Calculated properties

When In2Ga2SSe3 (R3m) is calculated with BEEF-vdW, the electron effective mass is 0.16 m_e. When SnHfGe2O7 (C2) is calculated with r2SCAN+D3(BJ)-ATM, the electron effective mass is 1.48 m_e. When SnGe5Se5Te (P3m1) is calculated with GGA-PBEsol (remark: doubtful: the gap is so narrow that the bands may be inverted), the electron effective mass is 0.11 m_e. When ZnPb3Sn2Te6 (C2/m) is calculated with r²SCAN (remark: doubtful), the electron effective mass is 0.19 m_e. When NaLiS (F-43m) is calculated with PBEsol+D3(BJ), the electron effective mass is 0.34 m_e. When LiRhSe2 (P-3m1) is calculated with EV93 (remark: doubtful), the electron effective mass is 0.33 m_e. When Na2LaBiTe3S (Pm) is calculated with OFR2, the electron effective mass is 0.28 m_e. When In4Al2AsP5 (P3m1) is calculated with SCAN, the electron effective mass is 0.11 m_e. We ran GLLB-SC on Cd2HgSTe2 (Cm) and found that its electron effective mass is 0.06 m_e. We ran GGA-PBEsol on CaHgBr2 (R-3m) and found that its electron effective mass is 0.32 m_e. When CsRbS (F-43m) is calculated with GGA-PBEsol, the electron effective mass is 0.34 m_e. We ran rVV10 on ZnAu2F8 (C2/m) (remark: doubtful) and found that its electron effective mass is 1.19 m_e. When NaLiZrSe3 (C2/m) is calculated with r²SCAN, the electron effective mass is 0.63 m_e. We ran HSE on Ba2AuO2F (R-3m) and found that its electron effective mass is 0.70 m_e. When CuAlF4 (I-4) is calculated with HSE (remark: doubtful: it relaxed to a cell whose proportions differ from the given one's by over 8%), the electron effective mass is 0.72 m_e. We ran GGA-PBEsol on BeAg2GeO4 (I-4) and found that its electron effective mass is 0.28 m_e.